Simulation summary

| Formula | Space group | Theory | Result |
|---|---|---|---|
| Pa2Mo2O11 | Cmm2 | r²SCAN | energy relative to the most stable decomposition products 31 meV per atom |
| monoclinic Cs4Cr6S7 | Pm, No. 6 | r²SCAN+rVV10 | D_calc 3.96 g cm⁻³; energy relative to the most stable decomposition products 31 meV per atom; E_coh per atom 3.80 eV per atom |